Simulation summary

When [FeCl₂(OH)(H₂O)₂]⁻ in aqueous solution (trigonal bipyramidal, quintet) is calculated with B3LYP-D4/C-PCM with 12 explicit outer waters, the Fe–Cl bond length (avg.) is 2.433 Å, the average Fe–O(hydroxide) bond length is 1.963 Å, the mean Fe–O(H2O) bond length is 2.237 Å, the hydrogen-bond number N_HB (donor: solute, acceptor: outer waters) is 5 and the number of hydrogen bonds accepted from outer-sphere water molecules is 8.